Calculated properties

crystal & space group & system & method & remark & result \\
\hline
the gas-phase silylation Ni(dmap)2 + Si2H6 → Ni(SiH3)(dmap) + SiH3OCH(CH2N(CH3)2)(CH3) & - & dmap: 1-dimethylamino-2-propoxide & ωB97X-D3(BJ) & - & reaction entropy change ΔS at 298 K and a pressure of 1 bar 75.8 J/(mol K); ΔZPE of reaction -1.2 kJ/mol \\
bare α-Al2O3(0001) & - & B atom (bonded to 3 C, and to O of the surface) of intact adsorbed BMe3, coverage 0.73 per nm² & r2SCAN ΔSCF on r2SCAN+rVV10 geometries & not checked against measurements & core-level B 1s binding-energy shift (relative to B bonded to 3 C in gaseous BMe3) -0.80 eV; initial-state part of the B 1s shift (relative to B bonded to 3 C in gaseous BMe3) 0.88 eV; final-state (screening) part of the B 1s shift (relative to B bonded to 3 C in gaseous BMe3) -1.68 eV \\
unsupported (001) nanosheet comprising 6 cationic layers of orthorhombic Pca21-ZrO₂ & - & polar axis c, 1×2 cell, with 2 × (OH⁻ added on the positive face and H⁺ added on the negative face), doped with 1 La for Zr and 1 interstitial H per 53 Å² cell, dopants in the middle layers & PBEsol on r2SCAN+rVV10 geometries & not checked against measurements; includes a rearrangement of a face; sensitive to the arrangement of H; its sign can depend on which middle layer the dopants took & doping-induced change in the vacuum level difference (positive polar surface minus negative polar surface) -1.02 eV \\
bare β-Si3N4(0001) & - & C atom (in C4F5; bonded to F and 2 C; one of 2 alike) of reacted octafluorocyclobutane (split into C4F5 (on N and Si) and 3 × F (on Si)), coverage 0.67 per nm² & HSE06 ΔSCF on r2SCAN+rVV10 geometries & its lab check passed, but had no case like this; the surface is metastable, as it has a lower form; other products may be lower; less sure, as electrons probably drifted into a level that the hole pulls down & C 1s binding energy (referenced to the vacuum level of the adsorbate-free surface, calibrated to one measured line) 294.05 eV \\
wurtzite GaN & P63mc & Ca on Ga's site next to Mn on Ga's site, net spin 3 μB at charge 0 and 4 μB at charge -1 & HSE06 & such barriers missed their lab check, and real ones can be far lower & ΔEb for electron capture, q = 0 (classical, from potential energy curves along the configuration coordinate) 0.42 eV; Marcus barrier height for electron trapping at the defect with charge 0 0.54 eV; Eb (Marcus), hole capture, q = -1 0.18 eV \\
formation of the neutral complex [Co(C₇H₃NO₄)(H₂O)₃] from [Co(H₂O)₆]²⁺ and C₇H₃NO₄²⁻ with release of 3 H₂O in aqueous solution & - & ligand, in any protonation state: dipicolinate & ωB97M-V/SMD//B3LYP-D4 with 12 explicit outer waters & this method missed its lab check; the method's mean absolute error on like measurements is 2.5 log units; a structure keeps a stray imaginary mode & base-10 logarithm of the binding constant K at 25 °C 9.7; standard-state reaction Gibbs free energy (25 °C) -55.6 kJ/mol \\
bimolecular gas-phase exchange TaH₂Cl₃ + SiH₄ → TaH₃Cl₂ + SiH₃Cl & - & - & ωB97M-V//ωB97X-D3(BJ) & not checked against measurements & activation enthalpy at 298 K relative to the separated reactants on the singlet surface 74.8 kJ/mol \\
gallium zinc oxide (amorphous, 1 Ga per 1 Zn) & - & O atom (bonded to 2 Ga and 1 Zn; 3.10 Å from the defect) at interstitial H (charge +1; as a hydroxyl; nearest metals Ga at 2.3 Å, Ga at 2.3 Å, Zn at 2.4 Å, Ga at 2.7 Å and Zn at 3.0 Å) & HSE06 on r2SCAN geometries & such values missed their lab check; a learned potential made the glass; includes a lasting rearrangement of the glass; the sign means little, as η is near 1 & electric quadrupole coupling constant C_Q of the O-17 nucleus 4.90 MHz \\
polar orthorhombic (Pca21) HfO2 with Al on 6.25% of the cation sites and Nb on 6.25% of the cation sites & - & clamped to the polar phase's (001) plane at +2% biaxial strain, in its own lowest orientation, one quasi-random Hf28Al2Nb2O64 cell & r2SCAN+rVV10 & - & average volume per cation 33.44 Å3; average in-plane stress (positive = tensile, negative = compressive) 4.9 GPa \\
amorphous SiO2 with 4.1 OH per nm² & - & band of the O-C stretch of CH3 bonded to O (the 2nd highest in wavenumber of 3 such; one mode per cell) at the reacting site before the step O-H* + O-Hf(OMe)3* → (O)2Hf(OMe)2* + MeOH (earlier: Hf(OMe)4 monomer binds at O-H and loses OMe as MeOH), 1.5 nm² cell & PBEsol & not checked against measurements; one small patch, and a learned potential made the glass & out-of-plane IR intensity per cell 45 km/mol \\
the reaction Rh(MeCp)(chd)* → Rh(cyclo[CH2CHCHCHCHCH])(MeCp)* + H* on Rh(111) precovered with 1.3 (MeCp) per nm² & - & 1.57 nm² cell, chd: 1,3-cyclohexadiene & RPBE//rev-vdW-DF2 & - & transition-state destabilization relative to the clean surface, both energies referenced to the gas (positive = less stable) 0.45 eV \\
5-coordinated surface site of GaF₃ (01-12) & - & ligand transfer F* + AlCl(CH3)2 → Cl* + AlF(CH3)2, which hands Cl to a top Ga atom (originally bonded to 5 F; already with 1 Cl in place of as many F), lateral cell area of 2.01 nm² & RPBE//r2SCAN+rVV10 & not checked against measurements; other bonds change too; the ligand ends on another atom & energy of reaction between the separated reactants and the separated products -0.62 eV \\